Computed values

We ran PET-OMAD-S+D3(BJ) (machine-learned potential) on HgGaAlTeSe3 (P1) and found that its transverse wave speed c_T in a polycrystalline solid is 1.830 km s⁻¹ and its Debye temperature Θ_D from the average sound velocity is 206.0 K.
When 4H-elemental silver (P6₃/mmc) (-1% biaxial strain in the (0001) plane) is calculated with GGA-PBEsol, the frequency of the lowest Γ-point optical mode (negative values denote imaginary frequencies) is 51.44 cm^-1.
We ran r2SCAN meta-GGA on Zr₂CN (P6₃/mmc) and found that its bulk resistivity at room temperature is 43.0 micro-ohm cm.
We ran r²SCAN+D3(BJ) on TiPt2S3Se3 (Cm) and found that its volume is 20.5 Å^3/atom.
We ran PET-MAD-S 1.6 (machine-learned potential) on In₄SnS₃ (I4/mmm) and found that its C44 is 5.93 GPa, its ν_H is 0.364, its polycrystalline longitudinal sound velocity is 3.671 km s⁻¹, its transverse wave speed c_T in a polycrystalline solid is 1.697 km s⁻¹ and its Debye temperature Θ_D from the average sound velocity is 198.5 K.
We ran GGA-PBEsol on NbMnGa (I4mm) and found that its calculated energy band gap is 0.00 eV.
We ran PET-OMat-S (machine-learned potential) on WRu₃Al₂ (P4/mmm) (-2% biaxial strain in the (100) plane) and found that its volume is 13.8 Å^3/atom.
When antifluorite potassium selenide is calculated with GGA-PBEsol, the calculated energy band gap is 2.10 eV.
We ran r²SCAN+D3(BJ) on BiGaSeO₆ (P312) (on the lattice of BiGaTeO6) and found that its frequency of the lowest Γ-point optical mode (negative values denote imaginary frequencies) is 60.45 cm^-1, its mean electronic dielectric constant ε_∞ is 5.223, its directionally averaged long-wavelength refractive index is 2.285 and its refractive index difference n_e − n_o is 0.015.
When FeSi (Pm-3m) is calculated with PBEsol+DMFT, the maximum long-time d-shell magnetic moment in the paramagnetic phase is 0.108 Bohr magnetons, the maximum equal-time d-shell moment is 1.552 Bohr magnetons and the m*/m_band is 1.282.
When Ti₂Ni₂Cu₂InAl (P-4m2) (on the lattice of Ti2Pt2Cu2InAl) is calculated with GGA-PBEsol, the mean density of states in a window of roughly ±0.2 eV centred on E_F is 0.579 states/eV per atom.
We ran HSEsol on Ti₃Mo (Imma) and found that its mean density of states in a window of roughly ±0.4 eV centred on E_F is 0.729 states/eV per atom.